When the etch step (*O)2SiCl2 + HCl(g) → (*O)SiCl3 + *OH (HCl breaking the Si-O back bond; once the site has reacted with 1 HCl) on noncrystalline SiO2 surface with 4.1 OH per 100 Å² (reacting Si: initial d(Si-O) = 1.60, 1.61 Å, d(Si-Cl) = 2.03, 2.04 Å, 1.61 Å bond broken, 1.45 nm² supercell) is calculated with r2SCAN+rVV10 (remark: one patch of a glass that a learned potential made; one site of one small amorphous model; the surface is metastable, as it has a lower form), the final-state length of the newly formed Si–Cl bond is 2.03 Å and the final-state length of the newly formed O–H bond is 0.97 Å.
When the etch step (*Si)2(*SiH)SiCl + Cl2(g) → (*Si)2SiCl2 + *SiHCl (Cl2 breaking the Si-Si dimer bond) on Si(100) 2×1 with both atoms of every dimer bearing one H (in-plane supercell area: 1.18 nm2) is calculated with r2SCAN+rVV10, the length of the new Si-Cl bond in the product (shorter of two) is 2.07 Å and the length of the new Si-Cl bond in the product (longer of two) is 2.07 Å.